Formula, Space group, Case, Functional, Remark, Surface energy [J/m2]
ZrAg₄, "I4/m, tetragonal", "(1 1 0) face, 4.6 Å slab", DFT-HSE06, doubtful: it includes the strain energy of another functional's geometry, 1.1
CdHgZn2Te4, Cm, "(010) surface, 8.8 Å film", PET-OMat-S (machine-learned potential), -, 0.1
FrK₂NbO₄, "I4̄2m, tetragonal", "(1 0 0) face, 6.5 Å slab", DFT-r2SCAN, -, 0.4
Sc₅Co₄Ga, "P4/mmm, tetragonal", "(1 1 0) face, 6.6 Å slab", DFT-PBEsol, -, 1.8
CoAu2CuSn4, P3m1, "(11-20) surface, 4.1 Å film", PET-OMat-S (machine-learned potential), -, 0.7
RhCu2Al3, P4/mmm, "(101) surface, 11.4 Å film", TM, doubtful: it includes the strain energy of another functional's geometry, 2.0
Ni₆AuZn₅, "P2/m, monoclinic", "(0 0 1) face, 18.7 Å slab", DFT (LDA), doubtful: it includes the strain energy of another functional's geometry, 2.0
Zr2CoNiSb2, I-42d, "(110) surface, 4.3 Å film", DFT-HSE06, doubtful: it includes the strain energy of another functional's geometry, 1.6
Nb2Mn3Al, P63/mmc, "(10-10) surface, 4.2 Å film", DFT-PBEsol, -, 3.2
ScCu₂Si, "Cmcm, orthorhombic", "(0 0 1) face, 12.6 Å slab", DFT-PBEsol, -, 1.9
Ba₃Ni₂O₆, "I4/mmm, tetragonal", "(1 0 1) face, 3.8 Å slab", DFT-HSE06, doubtful: it includes the strain energy of another functional's geometry, 0.6
Zr4CuC2N, R-3m, "(11-20) surface, 4.9 Å film", HISS, doubtful: it includes the strain energy of another functional's geometry, 2.7
Sc₂RuGeSi, "C2/m, monoclinic", "(0 1 0) face, 4.0 Å slab", DFT-HSE06, doubtful: it includes the strain energy of another functional's geometry, 2.1
VWAsP, "Pmn2₁, orthorhombic", "(1 0 0) face, 9.8 Å slab", SG4, doubtful: it includes the strain energy of another functional's geometry, 2.2
AuCuSn₂, "P3̄m1, trigonal", "(101̄0) face, 11.0 Å slab", PET-OMAD-S (machine-learned potential), -, 0.7
TaNi₂Al₅, "I4/mmm, tetragonal", "(1 0 0) face, 9.8 Å slab", r²SCAN+rVV10, -, 2.1